DFT results

Within GGA-PBEsol, TeO2 (Fdd2, no. 43) ([100]–[010] shear strain: +4.5%) (remark: doubtful: it relaxed to a cell whose proportions differ from the given one's by over 8%) is found to have an energy relative to the unstrained cell of 9.776 meV/atom and a shear stress of 4.501 GPa.
Within BLYP, HfSiC2 (Pmc21) (-3.6% biaxial strain in the (001) plane) is found to have an energy relative to the unstrained cell of 28.44 meV/atom and a mean in-plane stress, positive in tension of -9.640 GPa.